Formula  System  Theory  Remark  ¹⁷O quadrupolar coupling constant C_Q [MHz]
amorphous InGaZnO4 cooled from the melt at 3 K/ps  O atom (bonded to 3 In and 1 Zn; 3.18 Å from the defect) at an O vacancy holding one H (charge +1; as H on metal; the missing O was bonded to 1 In, 1 Ga and 1 Zn; nearest metals In at 1.7 Å, Ga at 2.1 Å, Zn at 2.2 Å, Zn at 2.8 Å and Ga at 3.0 Å)  LAK on r2SCAN geometries  such values missed their lab check; a learned potential made the glass  -1.55